crystal  functional  log10 of the contact resistivity in Ω cm²
P for Si in plane 1 (site 3, with 2 Ti, 1 Ge and 2 Si as neighbours) at a contact of amorphous Ti0.62(Si,Ge)0.38 on Si0.5Ge0.5, sample 1  a tunnelling model on r2SCAN (VASP, relaxed, force limit: 0.01)  -9.18